Computed values

Task: estimate the DFT (r2SCAN) result for Sc<sub>8</sub>Co<sub>2</sub>Bi in C2/m.
Answer: magnitude of the Bi quadrupole coupling constant 247 MHz and highest Bi NQR frequency 41.0 MHz

Task: estimate the r²SCAN+U result for BaLaCoO<sub>4</sub> in P2<sub>1</sub>2<sub>1</sub>2<sub>1</sub>.
Answer: magnitude of the La quadrupole coupling constant 36.9 MHz, highest La NQR frequency 7.61 MHz, electric field gradient V<sub>zz</sub> at Co -8.70 ×10²¹ V/m², η<sub>Q</sub>(Co) 0.65, magnitude of the Co quadrupole coupling constant 88.4 MHz and highest Co NQR frequency 18.1 MHz

Q: What does r²SCAN+rVV10 give for KLiPaSe<sub>3</sub> in P2<sub>1</sub>/m?
A: The magnitude of the Li quadrupole coupling constant is 0.043 MHz and the highest Li NQR frequency is 0.023 MHz.

Q: What does r²SCAN+rVV10 give for NaBiMnSe<sub>3</sub> in P2<sub>1</sub>/m?
A: The magnitude of the Bi quadrupole coupling constant is 149 MHz, the highest Bi NQR frequency is 24.7 MHz, the electric field gradient V<sub>zz</sub> at Mn is -0.79 ×10²¹ V/m², the η<sub>Q</sub>(Mn) is 0.83, the magnitude of the Mn quadrupole coupling constant is 6.30 MHz and the highest Mn NQR frequency is 1.71 MHz.

Task: estimate the DFT (r2SCAN) result for Zr8MnGa2 in Immm.
Answer: magnitude of the Ga quadrupole coupling constant 9.88 MHz and highest Ga NQR frequency 5.35 MHz

Task: estimate the DFT (r2SCAN) result for HfMoAs<sub>4</sub> in Cm.
Answer: magnitude of the Mo quadrupole coupling constant 4.00 MHz and highest Mo NQR frequency 1.11 MHz

Task: estimate the DFT (r2SCAN) result for CaY<sub>3</sub>Ru in P2<sub>1</sub>/m.
Answer: magnitude of the Ru quadrupole coupling constant 63.6 MHz and highest Ru NQR frequency 18.8 MHz

Q: What does DFT (r2SCAN) give for V<sub>2</sub>Pd<sub>9</sub>Ga in P4/mmm?
A: The magnitude of the Ga quadrupole coupling constant is 2.66 MHz and the highest Ga NQR frequency is 1.33 MHz.

Task: estimate the r²SCAN+U+rVV10 result for Ni(NH<sub>2</sub>SO<sub>3</sub>)<sub>2</sub>·4H<sub>2</sub>O in P-1.
Answer: magnitude of the Ni quadrupole coupling constant 6.98 MHz, highest Ni NQR frequency 3.95 MHz, electric field gradient V<sub>zz</sub> at S 3.04 ×10²¹ V/m², η<sub>Q</sub>(S) 0.12, magnitude of the S quadrupole coupling constant 5.10 MHz and highest S NQR frequency 2.56 MHz

Q: What does DFT (r2SCAN) give for LaZnAsN in R3m?
A: The magnitude of the Zn quadrupole coupling constant is 25.5 MHz, the highest Zn NQR frequency is 7.65 MHz, the electric field gradient V<sub>zz</sub> at As is -21.5 ×10²¹ V/m², the η<sub>Q</sub>(As) is 0.00, the magnitude of the As quadrupole coupling constant is 162 MHz and the highest As NQR frequency is 80.8 MHz.

Task: estimate the DFT (r2SCAN) result for ScPd<sub>6</sub>Cu in P4/mmm.
Answer: magnitude of the Cu quadrupole coupling constant 1.95 MHz and highest Cu NQR frequency 0.975 MHz

Q: What does DFT (r2SCAN) give for Hf<sub>2</sub>Ru<sub>5</sub>GaB<sub>2</sub> in P4/mbm?
A: The magnitude of the Ga quadrupole coupling constant is 13.5 MHz, the highest Ga NQR frequency is 6.74 MHz, the electric field gradient V<sub>zz</sub> at B is 0.16 ×10²¹ V/m², the η<sub>Q</sub>(B) is 0.15, the magnitude of the B quadrupole coupling constant is 0.153 MHz and the highest B NQR frequency is 0.077 MHz.

Task: estimate the DFT (r2SCAN) result for ScRu2In in P4/mmm.
Answer: magnitude of the Ru quadrupole coupling constant 29.8 MHz, highest Ru NQR frequency 8.82 MHz, electric field gradient V<sub>zz</sub> at In 5.96 ×10²¹ V/m², η<sub>Q</sub>(In) 0.00, magnitude of the In quadrupole coupling constant 111 MHz and highest In NQR frequency 18.5 MHz

Task: estimate the DFT (r2SCAN) result for LaPd<sub>2</sub>Au<sub>2</sub>Zn in Cmmm.
Answer: magnitude of the Pd quadrupole coupling constant 154 MHz, highest Pd NQR frequency 44.0 MHz, electric field gradient V<sub>zz</sub> at Zn 6.45 ×10²¹ V/m², η<sub>Q</sub>(Zn) 0.69, magnitude of the Zn quadrupole coupling constant 19.0 MHz and highest Zn NQR frequency 5.30 MHz

Q: What does DFT (r2SCAN) give for PdCuAgAu in P4mm?
A: The magnitude of the Cu quadrupole coupling constant is 1.71 MHz, the highest Cu NQR frequency is 0.855 MHz, the electric field gradient V<sub>zz</sub> at Ag is -1.77 ×10²¹ V/m² and the η<sub>Q</sub>(Ag) is 0.00.

Q: What does DFT (r2SCAN) give for MoCrRh<sub>6</sub> in P4/mmm?
A: The magnitude of the Cr quadrupole coupling constant is 0.400 MHz and the highest Cr NQR frequency is 0.200 MHz.